amorphous InGaZnO4 of low density (5.53 g/cm³), In atom (bonded to 6 O at 2.09 to 2.59 Å), defect-free, quenched sample 4 | r2SCAN meta-GGA (remark: such values missed their lab check, which had only other elements; a learned potential made the glass) | ¹¹⁵In quadrupole coupling C_Q (eQV_zz/h): -189 MHz | electric-field-gradient (EFG) asymmetry η: 0.38
amorphous In-Ga-Zn oxide (In:Ga:Zn = 1:3:2), In atom (bonded to 5 O and 1 H; to 6 O without the defect; 1.95 Å from the defect) at interstitial H (charge -1; as H on metal; nearest metals Zn at 1.9 Å, In at 1.9 Å, Ga at 2.6 Å, In at 2.8 Å and Zn at 2.8 Å) | r2SCAN meta-GGA (remark: such values missed their lab check, which had only other elements; a learned potential made the glass; usually not the lowest form at this charge; includes a lasting rearrangement of the glass) | ¹¹⁵In quadrupole coupling C_Q (eQV_zz/h): 162 MHz | electric-field-gradient (EFG) asymmetry η: 0.17
amorphous In2O3, In atom (bonded to 6 O at 2.11 to 2.31 Å) (the 2nd highest in coupling of 3 such), defect-free, quenched sample 3 | HSE06 on r2SCAN geometries (remark: such values missed their lab check, which had only other elements; a learned potential made the glass; the sign means little, as η is near 1) | ¹¹⁵In quadrupole coupling C_Q (eQV_zz/h): -205 MHz